DFT results

r²SCAN predicts that Ba2AuN (11-20) (space group No. 160) (4.0 Å thick) has a calculated band gap of 1.3 eV.
HSE gives the Si$_{\mathrm{Ga}}$ defect (site 6 of 7) in Ga$_7$P$_6$As (space group R3m) (1 out of 21) a calculated widest gap near the Fermi level of 1.885 eV and a calculated gap between filled and empty levels of 0.000 eV.